| compound | space group | system | theory | remark | surface energy [J/m²] |
|---|---|---|---|---|---|
| (001)-oriented Mg3WN3 surface | Cmcm | t_film = 6.6 Å | r2SCAN+D3(BJ)-ATM+SOC | - | 1.30 |
| (110)-oriented LaPd2GeSb surface | P4/nmm | t_film = 8.9 Å | r2SCAN+SOC | doubtful: it includes the strain energy of another functional's geometry | 1.07 |
| (100)-oriented Sr3Al2Sn2 surface | Immm | t_film = 11.1 Å | HSE | doubtful: it includes the strain energy of another functional's geometry | 0.91 |
| (0001)-oriented Pt3Al2 surface | P63/mmc | t_film = 6.5 Å | r²SCAN | - | 1.10 |
| Y2PdAuAl4 | Amm2 | (010) surface, 8.7 Å film | r²SCAN | - | 1.52 |
| (11-20)-oriented 1T-palladium diselenide surface | - | t_film = 5.6 Å | HSE | doubtful: it includes the strain energy of another functional's geometry | 0.70 |
| (100)-oriented LaIrRhAs2 surface | P4/nmm | t_film = 6.5 Å | HISS | doubtful: it includes the strain energy of another functional's geometry | 1.20 |
| (11-20)-oriented RbK5As2 surface | P3m1 | t_film = 14.4 Å | mBEEF | doubtful: it includes the strain energy of another functional's geometry | 0.27 |